An O atom (bonded to 2 In and 1 Ga; 3.17 Å from the defect) at interstitial H (charge -1; as a hydroxyl; nearest metals Ga at 2.5 Å, Ga at 2.5 Å, In at 2.6 Å, In at 2.7 Å and In at 2.8 Å) in non-crystalline In–Ga–Zn oxide with [In]:[Ga]:[Zn] = 4:1:1 was studied in r2SCAN (remark: not checked against measurements; a learned potential made the glass; the structure isn't a minimum in HSE06; metals trap two of the electrons, and in HSE06 such forms are almost never as stable as charge +1; without the cell's charged background, about 0.2 eV higher per unit of positive charge; with the core hole its sign may differ), where its initial-state O 1s binding-energy shift (relative to its element's mean in the defect-free film) equals 0.20 eV and its initial-state O 1s binding-energy shift (relative to the same atom without the defect) equals 0.37 eV.

the gas-phase protolysis SiCl2(OCH3)2 + CH3OH → SiCl(OCH3)3 + HCl was studied in ωB97M-V//ωB97X-D3(BJ), where its Eckart tunneling factor at the highest transition state (100 °C) equals 1, its Eckart tunneling factor at the highest transition state (200 °C) equals 1, its Eckart tunneling factor at the highest transition state (300 °C) equals 1 and its Eckart tunneling factor at the highest transition state (400 °C) equals 1.

Within ωB97X-D3(BJ), the gas-phase protonolysis TS for ZrCl4 + CH3SH → Zr(CH3S)Cl3 + HCl (singlet reaction channel) is found to have a Zr-Cl distance (breaking bond) of 2.79 Å, a Zr-Cl Mayer bond order (breaking bond) of 0.42, a H-S distance (breaking bond) of 1.89 Å, a H-S Mayer bond order (breaking bond) of 0.24, a Zr-S distance (forming bond) of 2.49 Å and a Zr-S Mayer bond order (forming bond) of 0.89.

Within r2SCAN+rVV10//rev-vdW-DF2, the reaction TiCpCl2* → TiCl2* + (Cp)* on Si/Ti-terminated Ti5Si3(0001) (remark: the same calculation in rev-vdW-DF2 missed its lab check; run without spin, with rev-vdW-DF2's change with spin added; the program warned about an electronic state; an adsorbate's ring lies on the surface, and has nearly left its metal) is found to have an activation barrier from the adsorbed reactant of 0.69 eV.

O interstitial near the HfO2–Ge(001) interface (5.9 Å into the amorphous HfO2 from interface 1, the upper (001) face of Ge against HfO2, bonded to 3 Hf + 1 O at charge 0, bonded to 3 Hf at charge -2) was studied in HSE06 (remark: one site in one model), where its net spin moment (charge state 0) equals 0.00 μB, its length of the O atom's shortest bond, to O (charge state 0) equals 1.416 Å and its intrinsic atomic orbital (IAO) charge of the O atom (charge state 0) equals -0.39 e.

Within r2SCAN on HSE06 geometries, B on Mg's site next to Li on Mg's site in MgO (Fm-3m) (charge +1, spin 1/2, about Cs symmetry, nucleus: Mg with 6 O at 2.00 to 2.20 Å, 2.2 Å from the atom with the most spin) (remark: HSE06, which gave the structure, may spread the hole too far) is found to have a quadrupole coupling eQVzz/h of ²⁵Mg of 2.62 MHz and a net spin on the atom (in its Voronoi cell) of 0.004 electrons.

P21/c ZrO2 with C substituting on 1.56% of anion sites, charge-balanced by O vacancies at 1.56% site concentration (fully relaxed Zr32CO62 supercell) was studied in r2SCAN+rVV10, where its mean Bader charge of Zr equals 2.66 e, its mean Bader charge of O equals -1.34 e and its mean Bader charge of C equals -1.91 e.

Within r2SCAN with a full core hole, the O atom (of those within 4 Å) whose 1s level changes most at an O vacancy (charge 0) in amorphous InGaZnO4 of low density (4.75 g/cm³) (remark: such values missed their lab check; a learned potential made the glass; some sites aren't minima in HSE06; some sites include a lasting rearrangement of the glass) is found to have a scatter (1σ) of the shift of the centroid of the O K-edge absorption (over 32 sites) of 0.19 eV, a shift of the centroid of the O K-edge absorption (relative to the same atom without the defect, mean over the 5 sites where it's bonded to 2 In and 1 Ga) of 0.11 eV, a shift of the centroid of the O K-edge absorption (relative to the same atom without the defect, mean over the 5 sites where it's bonded to 2 In and 1 Zn) of 0.08 eV and a shift of the centroid of the O K-edge absorption (relative to the same atom without the defect, mean over the 6 sites where it's bonded to 1 In, 1 Ga and 1 Zn) of -0.04 eV.

Within RPBE//r2SCAN+rVV10, I-adsorbed Rh(111) (θ = 5.4 I/nm², initially adsorbate-free surface) (0.75 nm^2 surface supercell) (remark: r2SCAN+rVV10 missed its lab check on level shifts; r2SCAN+rVV10's magnetism here may be an artefact) is found to have a work function of 4.08 eV and a change in work function from the unmodified surface of -0.91 eV.

The Ta_Mo-O_i pair in Mo (No. 229) (108-atom host supercell) was studied in PBEsol on rescaled r2SCAN geometries (remark: not checked against measurements), where its binding energy (of the most stable configuration found, positive if they attract) equals 0.277 eV.

zinc blende GaN with Mg on 37.5% of the cation sites and W on 12.5% of the cation sites (stress-free, one quasi-random Ga24Mg18W6N48 cell) was studied in r2SCAN+rVV10, where its mean Bader charge of Ga equals 1.61 e, its mean Bader charge of Mg equals 1.69 e, its mean Bader charge of W equals 2.44 e and its mean Bader charge of N equals -1.75 e.

Within CCSD(T)//ωB97X-D3(BJ), gaseous CuCl(py) (name: chloro(pyridine)copper) (remark: not checked against measurements) is found to have a vertical ionization energy of 8.82 eV, an adiabatic ionization energy of 8.77 eV, a vertical electron affinity of 0.49 eV, an adiabatic electron affinity of 0.81 eV and an anion vertical detachment energy of 0.86 eV.

Within HSE06 on r2SCAN+rVV10 geometries, the 2D heterojunction of monolayer ZrSe2 and polar α-In2Se3-structured monolayer Al2Se3 (1×1 top layer, 1×1 polar bottom layer strained to fit, its intrinsic dipole pointing to ZrSe2 above its fourfold side) (remark: not checked against measurements) is found to have a calculated band gap of 0.33 eV.

Within HSE06, the point defect Y_C in cubic diamond (C) (charge +2, spin 3/2, about C3v symmetry, nucleus: C with 4 C at 1.52 to 1.55 Å, 2.17 Å from the atom with the most spin, mean of 6 alike) (remark: the ground state is unsure) is found to have an isotropic ¹³C hyperfine coupling a of 11.9 MHz, an axial ¹³C hyperfine coupling b (A∥ = a + 2b) of 2.00 MHz, a net spin on the atom (in its Voronoi cell) of 0.045 electrons, a net s spin on the atom (in its PAW sphere) of 0.006 electrons and a net p spin on the atom (in its PAW sphere) of 0.026 electrons.

An O atom (bonded to 1 H at 1.00 Å, 1 Ga at 1.84 Å and 1 Zn at 2.02 Å; bonded to the added H; 0.7 Å into the amorphous InGa3Zn2O8 from the interface) at N on O's site with added H (charge +4; spin moment 2 μB; 0.4 Å into the amorphous InGa3Zn2O8 from the interface) in a stack of amorphous Al2O3 on amorphous InGa3Zn2O8 was studied in HSE06 ΔSCF (remark: atoms' shifts narrowly missed their lab check; one small model of the interface; the mean of any spin-split line; includes a wider rearrangement of the stack; an unsure alignment), where its core-level O 1s binding-energy shift (relative to the mean line inside the amorphous InGa3Zn2O8 without the defect) equals 1.82 eV.

The band of the skeletal bend at Al bonded to three F and three O (mixed with the motion of the slab's own bonds; Al-F stretch of F bonded to three Al; 2 modes per cell) on fluorinated α-Al2O3(1-102), with 8.2 terminal F and 8.2 bridging F per nm² (supercell cross-section 1.2 nm²) was studied in r2SCAN+rVV10 (remark: such values missed their lab check in r2SCAN+rVV10; less sure, as it couples to atoms that were held), where its harmonic wavenumber (intensity-weighted mean) equals 587 cm-1.

BAs (F-43m) with Si on 6.25% of the B sites (2.3×10²¹ cm⁻³) (periodic array of neutral dopants, at the undoped r2SCAN lattice, no spin-orbit coupling) was studied in LAK on r2SCAN geometries (remark: the same calculation in HSE06 missed its lab check; the Fermi level is uncertain), where its Fermi level above the valence band edge equals 2.029 eV.

Within r2SCAN, cleavage on the (100) plane of Cu3Sn (Pmmn) (D0a structure, axes b < c < a, cut between atomic planes 1.35 Å apart, with Cu and Sn outermost on one side and Cu on the other) is found to have a density of broken bonds of 58.6 per nm² and a longitudinal elastic stiffness along the plane's normal of 184 GPa.

A nearest-neighbor H_i–Ta_Zr pair in monoclinic ZrO2 (No. 14) (lowest-energy configuration for each charge state) was studied in r2SCAN (remark: not checked against measurements), where its relaxation volume (charge 0) equals -3.1 Å³, its slope of the formation energy with tensile biaxial strain in the (001) plane (charge 0) equals 3 meV/% and its slope of the formation energy with tensile strain under uniaxial stress along [100] (charge 0) equals 5 meV/%.

The ligand transfer Cl* + Sn(acac)2 → acac* + SnCl(acac), which hands acac to a top Zn atom (originally bonded to 4 Cl) on δ-ZnCl2(100) surface (1.82 nm^2 surface supercell) was studied in RPBE//r2SCAN+rVV10 (remark: r2SCAN+rVV10 missed its lab check on barriers; a lower path may exist; includes a rearrangement after desorption; no saddle was found), where its overall barrier (largest rise from any state to a later one, desorption included) equals 1.95 eV.

the first transition state in the aqueous cleavage of the Ge-Ge bond of Ge(GeH3)(OH)2-GeH3 (a cluster model of germanium) by F⁻ (2 further explicit waters, etchant at 1 mol/L, associative path; at this point: Ge-F forms) was studied in ωB97M-V/SMD//B3LYP-D4, where its Ge-Ge Wiberg bond order (bond to the leaving group) equals 0.92, its intrinsic atomic orbital charge on the central Ge equals 0.94 e, its intrinsic atomic orbital charge on the leaving Ge equals 0.24 e and its Ge-F Wiberg bond order (forming bond) equals 0.09.

a near-interfacial C_i defect in the SiO2-on-4H-SiC(1-100) structure (d = 1.0 Å into a-SiO2 (interface 1), coordination 1 C + 1 O for charge +2 and 1 O for charge -2) was studied in HSE06 (remark: one site in one model; includes a wider rearrangement of the stack; its rebonding leaves an atom further out short of a bond; this method missed its lab check), where its effective correlation energy U (charge +1) equals 1.69 eV, its effective correlation energy U (charge 0) equals 1.27 eV and its effective correlation energy U (charge -1) equals 0.69 eV.

Within RPBE//r2SCAN+rVV10, the removal of one surface atom as SiBr(g) on initially adsorbate-free Si(111)-(2×2) with adatoms and rest atoms, bearing 2.0 adsorbed HBr per nm² (1.53 nm^2 surface supercell) (remark: not checked against measurements; a rebuilt layer, which a real surface needn't reach; an upper bound) is found to have a removal energy (at the easiest site found, with any ligands taken from the surface) of 4.22 eV.

Ru(acac)2(CO)2* -> Ru(acac)2(CO)* + CO* on Ru(0001), O precoverage 5.0 per nm² (1.59 nm² cell, acac: acetylacetonate) was studied in harmonic transition-state theory on rev-vdW-DF2 (remark: this method missed its lab check on clean surfaces' barriers; may be too fast, as any rise to the separated fragments isn't counted), where its log10 of the forward rate constant in s⁻¹ (200 °C) equals 9.5, its log10 of the forward rate constant in s⁻¹ (300 °C) equals 10.0 and its log10 of the forward rate constant in s⁻¹ (400 °C) equals 10.4.

the Re(10-11) surface (No. 194) (16.8 Å slab, cut between atomic planes 1.75 Å apart, reconstructed in a cell of 5.24 × 5.51 Å at 105°, for the Re atom 0.29 Å below the outermost atom) was studied in r2SCAN (remark: in r2SCAN the structure is unstable, or nearly so, even before it's strained), where its Bader charge equals -0.07 e and its shortest Re-Re distance equals 2.547 Å.

Within binary-encounter-Bethe (BEB) theory on G0W0 levels//ωB97X-D3(BJ), gaseous SbCl3(NMe3) (name: trichloro(trimethylamine)antimony) (remark: this method missed its lab check) is found to have a peak total electron-impact ionization cross section of 26.5 Å².

Li+Y co-substituted ZnO in the zinc blende structure (cation site fractions: Li 16.7%, Y 16.7%) (relaxed lattice parameters and positions (zero stress), one Zn32Li8Y8O48 SQS, no configurational averaging) was studied in HSE06 on r2SCAN+rVV10 geometries (remark: this method missed its lab check), where its calculated band gap (counting any defect levels) equals 3.21 eV.

Within r2SCAN on HSE06 geometries, a defect pair of silicon-site vanadium and silicon-site magnesium in 4H-SiC (4H polytype, charge -2, spin 1/2, on the quasi-cubic site of Si and the quasi-cubic site of Si, about C1 symmetry, nucleus: Si with 4 C at 1.81 to 1.90 Å, 3.1 Å from the atom with the most spin) (remark: the isotropic part lacks core polarization) is found to have an isotropic ²⁹Si hyperfine coupling a of -33.4 MHz and an axial ²⁹Si hyperfine coupling b (A∥ = a + 2b) of -1.81 MHz.

Within r2SCAN-D4/SMD//B3LYP-D4, the aqueous cleavage of the Hf-O bond of Hf(OH)3-OHf(OH)3 (a cluster model of HfO2) by HF2⁻ (3 further explicit waters, etchant at 1 mol/L, a path on which the metal first binds the new group) (remark: this method missed its lab check; includes the metal's uptake of water; the metal may hold too few waters; forms with a further bridge, which can be much lower, were left out) is found to have a Gibbs energy of the product complex relative to the separated reactants (25 °C) of -160.1 kJ/mol.

Within r2SCAN+rVV10, a bilayer of α-In2Se3-type In2Te3 (fourfold side down) in AbBcA AcCbA stacking (sites labeled bottom to top, uppercase for anions and lowercase for cations) (remark: not checked against measurements; rough, as the gap is nearly or fully closed; a layer's own planes slip at some shifts, so it may keep its form only by symmetry) is found to have an energy relative to AbBcA BaAcB stacking of 110.02 meV per unit cell, an interlayer spacing between the facing atomic planes of 4.225 Å and an electrostatic potential step (vacuum above minus below) of -1863.2 mV.

A Zn atom (bonded to 4 O; 3.13 Å from the defect) at interstitial H (charge -1; as a hydroxyl; nearest metals Zn at 2.4 Å, Zn at 2.4 Å, Ga at 2.6 Å, In at 2.7 Å and Ga at 3.0 Å) in non-crystalline In–Ga–Zn oxide with [In]:[Ga]:[Zn] = 1:3:6 was studied in r2SCAN (remark: not checked against measurements; a learned potential made the glass; metals trap two of the electrons, and in HSE06 such forms are almost never as stable as charge +1; includes a lasting rearrangement of the glass; without the cell's charged background, about 0.2 eV higher per unit of positive charge; with the core hole its sign may differ), where its initial-state Zn 1s binding-energy shift (relative to its element's mean in the defect-free film) equals 0.18 eV and its initial-state Zn 1s binding-energy shift (relative to the same atom without the defect) equals -0.26 eV.

Within ωB97M-V/SMD//B3LYP-D4, the aqueous cleavage of the Si-O bond of SiF3-OSi(OH)3 (a cluster model of SiO2) by water (helped by acetic acid) (3 further explicit waters, etchant at 1 mol/L, associative path) (remark: this method missed its lab check; in ωB97M-V/SMD it lies below a neighboring minimum, so is no barrier from that side) is found to have a Gibbs energy of the third transition state relative to the separated reactants (2 H transfers, 25 °C) of 19.8 kJ/mol.